ZnLaAsN (space group P6₃mc), neutral N vacancy, pure-element reservoirs, 32-atom supercell by HSE06 hybrid DFT (remark: doubtful: it includes the strain energy of another functional's geometry) -> ΔE_f -2.16 eV
Bi₃Y₈SbTe₄ (space group R3̄m), neutral Te vacancy (site 1 of 2), pure-element reservoirs, 32-atom supercell by SOGGA11 (remark: doubtful: it includes the strain energy of another functional's geometry) -> ΔE_f 3.85 eV
Pd₆LuNaO₈ (space group Pm3̄), neutral interstitial Pd, pure-element reservoirs, 32-atom supercell by SCAN (remark: doubtful: it includes the strain energy of another functional's geometry) -> ΔE_f 4.19 eV
Ti₃ZrHfN₅ (space group R3m), neutral Hf vacancy, pure-element reservoirs, 40-atom supercell by r2SCAN+D3(BJ)-ATM+SOC (remark: doubtful: it includes the strain energy of another functional's geometry) -> ΔE_f 2.47 eV
Pb₅S₂Se₃ (space group C2/m), neutral Pb-on-S antisite defect, pure-element reservoirs, 30-atom supercell by HSE06 hybrid DFT (remark: doubtful: it includes the strain energy of another functional's geometry) -> ΔE_f 3.35 eV
In₅Sc₃ (space group Cmmm), neutral In vacancy (site 2 of 3), supercell size: 32 atoms, chemical potential limit: In-rich by DFT (PBEsol) -> ΔE_f 1.66 eV
GaBNP (space group P3m1), neutral Ga interstitial, 36-atom cell, from the pure elements by SevenNet-0 (machine-learned potential) -> ΔE_f 2.51 eV
Ni5GaSe8 (space group I-4m2), neutral Ni interstitial, 28-atom cell, from the pure elements by DFT-LDA (remark: doubtful: it includes the strain energy of another functional's geometry) -> ΔE_f 0.21 eV
Mo₂ULi₂O₁₀ (space group P1̄), neutral O vacancy (site 4 of 5), pure-element reservoirs, 30-atom supercell by MS0 (remark: doubtful: it includes the strain energy of another functional's geometry) -> ΔE_f 4.90 eV
Fe₃CrNb₂ (space group R3̄m), neutral Cr vacancy, pure-element reservoirs, 24-atom supercell by PET-OMat-S (machine-learned potential) -> ΔE_f 1.74 eV
HfZrW2C4 (space group C2/m), neutral Hf vacancy, 32-atom cell, from the pure elements by r2SCAN meta-GGA -> ΔE_f 4.26 eV
Hg₂Cd₂MgS₅ (space group Imm2), neutral Cd vacancy (site 2 of 2), pure-element reservoirs, 30-atom supercell by DFT (PBEsol) (remark: doubtful) -> ΔE_f 3.89 eV
In₇Pd₂Ca (space group I4/mmm), neutral Ca-on-Pd antisite defect, pure-element reservoirs, 30-atom supercell by r2SCAN meta-GGA -> ΔE_f 2.29 eV
AlGa₃Ag (space group P6₃mc), neutral Ga vacancy (next to 3 Ag and 9 Ga), pure-element reservoirs, 40-atom supercell by r2SCAN+D4 (remark: doubtful) -> ΔE_f 0.33 eV
Al₂CoRu (space group Pmm2), neutral interstitial C atom, pure-element reservoirs, 24-atom supercell by r2SCAN meta-GGA -> ΔE_f 1.94 eV
Co2Pd3Ni3 (space group Cm), neutral Ni-on-Pd antisite (next to 4 Co, 5 Ni and 3 Pd), 24-atom cell, from the pure elements by PET-OMat-S (machine-learned potential) -> ΔE_f 0.00 eV
Ni₂LiIO₆ (space group R3), neutral Li vacancy, pure-element reservoirs, 40-atom supercell by SCAN+rVV10 (remark: doubtful: it includes the strain energy of another functional's geometry) -> ΔE_f 5.01 eV
Pt₄Y₂Ge₃Si (space group P4̄m2), neutral Si-on-Pt antisite defect (site 2 of 3), pure-element reservoirs, 30-atom supercell by r2SCAN meta-GGA -> ΔE_f 1.19 eV
Si₅C (space group P4̄m2), neutral Si vacancy (site 3 of 6), supercell size: 48 atoms, chemical potential limit: C-rich by PET-OMat-S (machine-learned potential) -> ΔE_f 2.28 eV
Y₂SSeH₂ (space group P3̄m1), neutral H vacancy, pure-element reservoirs, 54-atom supercell by r2SCAN meta-GGA -> ΔE_f 1.05 eV
Li2TlI3 (space group P-4m2), neutral I vacancy (4-fold site), 48-atom cell, from the pure elements by SevenNet-0 (machine-learned potential) -> ΔE_f 2.13 eV
Al₃Cu₂Ru (space group P4/mmm), neutral Al vacancy (8-fold site), pure-element reservoirs, 24-atom supercell by optB88-vdW (remark: doubtful: it includes the strain energy of another functional's geometry) -> ΔE_f 0.84 eV
SnThRb₂S₄ (space group P2/m), neutral interstitial Th, pure-element reservoirs, 32-atom supercell by r2SCAN+D3(BJ) -> ΔE_f -0.97 eV
Hf2Fe7 (space group C2/m), neutral Fe vacancy (site 3 of 3), 36-atom cell, Hf-rich by r2SCAN meta-GGA (remark: doubtful) -> ΔE_f 2.12 eV
WNbS₃Se (space group Pm), neutral Se vacancy, pure-element reservoirs, 36-atom supercell by rVV10 -> ΔE_f 2.46 eV
ZnHgSe₂ (space group Pmn2₁), neutral interstitial Se, pure-element reservoirs, 32-atom supercell by r2SCAN meta-GGA -> ΔE_f 1.64 eV
Ga₂Pd₄HfSc (space group P6̄m2), neutral interstitial O atom, pure-element reservoirs, 32-atom supercell by rev-vdW-DF2 (remark: doubtful: it includes the strain energy of another functional's geometry) -> ΔE_f -2.96 eV
La6Ir2PtNi (space group R3), neutral Ir vacancy (next to 6 La and 1 Ni), 30-atom cell, from the pure elements by r2SCAN+rVV10 -> ΔE_f 1.80 eV
Ga₂RuV₅ (space group P4̄m2), neutral Ga-on-vanadium antisite defect (site 1 of 2), pure-element reservoirs, 32-atom supercell by DFT (PBEsol) -> ΔE_f 0.31 eV
Sn₂Ge₃Se₂Te₃ (space group R3m), neutral Ge vacancy (site 3 of 3), pure-element reservoirs, 40-atom supercell by r2SCAN+SOC (remark: doubtful: it includes the strain energy of another functional's geometry) -> ΔE_f -0.21 eV
NbMo3Se8 (space group P-6m2), neutral Mo vacancy (site 1 of 2), 36-atom cell, from the pure elements by DFT-LDA (remark: doubtful: it includes the strain energy of another functional's geometry) -> ΔE_f 5.60 eV
FeMoV₂ (space group P4/mmm), neutral vanadium vacancy, pure-element reservoirs, 32-atom supercell by HSE06 hybrid DFT (remark: doubtful: it includes the strain energy of another functional's geometry) -> ΔE_f 4.03 eV